We ran HSE06@PBE on a neutral O vacancy (2-fold site) in O3SiZn [No. 155] (40 atoms per supercell) and found that its calculated widest gap near the Fermi level is 3.245 eV and its calculated gap between filled and empty levels is 3.245 eV. We ran TASK on a neutral Se vacancy (site 2 of 2) in a sheet of Se4Te2Zr3 (27 atoms per supercell) and found that its calculated widest gap near the Fermi level is 1.032 eV and its calculated gap between filled and empty levels is 0.000 eV.